Task: estimate the ωB97M-V/SMD//B3LYP-D4 with no outer waters result for [CuBr(H2O)3] in aqueous solution (distorted tetrahedral, singlet).
Answer: copper–bromine Wiberg bond order (WBO) 0.34 and Wiberg bond order between Cu and coordinated water 0.08